Calculated properties

| Compound | Case | Functional | Remark | Orders of magnitude by which uptake on Mo(110) is faster than on SiO₂ at 150 °C | Orders of magnitude by which uptake on Mo(110) is faster than on SiO₂ at 250 °C | Orders of magnitude by which uptake on Mo(110) is faster than on SiO₂ at 350 °C |
|---|---|---|---|---|---|---|
| clean (110) surface of molybdenum in comparison with amorphous SiO₂ bearing 4.1 OH per square nanometer | initial uptake of Hf(NO3)4 with no inhibitor, p_precursor = 10 Pa | transition-state theory on rev-vdW-DF2//r²SCAN+rVV10 (no better than guessing on published processes) | this method missed its lab check on sticking probabilities; first steps on ideal surfaces, not a film's selectivity; one patch of a glass that a learned potential made; the slab has a lower form; this approach missed its lab check on selectivity; uptake on Mo(110) may be too high | 4.7 | 5.0 | 5.2 |